When Pd3Cu2Ge (Cmmm) is calculated with r2SCAN, the bulk modulus is 170 GPa.
We ran SevenNet-l3i5 (machine-learned potential) on SrCuGa2Sn (Imm2) and found that its bulk modulus is 54 GPa.
When RbRhS2 (R-3m) is calculated with PBEsol, the bulk modulus is 72 GPa.
We ran PBEsol on IrRhCdGa (F-43m) and found that its bulk modulus is 204 GPa.
When ordered GeS1.75Te0.25 (R3m) is calculated with r2SCAN, the bulk modulus is 53 GPa.
We ran SevenNet-0 (machine-learned potential) on Sc4Al3GaO12 (P-1) and found that its bulk modulus is 193 GPa.
We ran SG4 on BaCdSe2 (P63/mmc) and found that its bulk modulus is 52 GPa.
When SrSWO6 (P3) is calculated with r2SCAN, the bulk modulus is 51 GPa.